Simulation summary

Compound; Space group; Theory; Result; observed
ZnHg2TeSSe; #4; Stillinger-Weber (force field); lowest q = 0 optical phonon frequency ν_opt (minus sign if imaginary) 47.39 cm^-1; -
AuCuCoSn; #156; PET-OMat-S (machine-learned potential); "Hill-averaged shear modulus GH 20.24 GPa; Young's modulus (Voigt–Reuss–Hill average) 56.81 GPa; elastic stiffness constant C11 118.2 GPa; elastic stiffness constant C12 95.42 GPa; elastic stiffness constant C13 76.25 GPa; elastic stiffness constant C33 152.4 GPa"; -
Bi2Te3; #8; HSE06+D3(BJ); theoretical band gap 0.72 eV; Bi2Te3 (R-3m): band gap 0.15 eV (0 K)
In4GaBSb6; #21; r2SCAN meta-GGA; V/N 30.9 Å3/atom; -